According to r²SCAN+rVV10, a freestanding (111)-oriented Hf$_{0.5}$Zr$_{0.5}$O$_{2}$ thin film 4 cation layers thick, cut from the ferroelectric orthorhombic Pca2_1 phase (polar axis: c, ordering: alternate Hf and Zr planes, adsorbates: none) (remark: not checked against measurements; includes the effect of the field from its faces' net charge) has a surface excess energy per unit area relative to the parent crystal, averaged over both sides of 1.630 J/m^2 and an energy with respect to the bulk monoclinic (P21/c) phase of 615.9 meV per cation.
According to PBEsol on r²SCAN+rVV10 geometries, a freestanding (001)-oriented HfO$_{2}$ thin film 4 cation layers thick, cut from the ferroelectric orthorhombic Pca2_1 phase (bulk P ∥ c, clean slab, +/− faces set by P as cut) (remark: not checked against measurements; the film left that phase as it relaxed, and what it became depends on the search) has a surface excess energy per unit area relative to the parent crystal, averaged over both sides of 1.630 J/m^2, an energy with respect to the bulk monoclinic (P21/c) phase of 726.2 meV per cation and a vacuum level of the positively polarized surface relative to the negatively polarized surface of 0.00 eV.
According to PBEsol on r²SCAN+rVV10 geometries, a free-standing (001) film of 3 cation layers cut from polar orthorhombic (Pca21) ZrO2 (polar axis c, bare, faces named by its polarization as cut) (remark: not checked against measurements; the film left that phase as it relaxed, and what it became depends on the search) has a surface excess energy per unit area relative to the parent crystal, averaged over both sides of 1.368 J/m^2, an energy with respect to the bulk monoclinic (P21/c) phase of 812.1 meV per cation and a vacuum level of the positively polarized surface relative to the negatively polarized surface of -0.02 eV.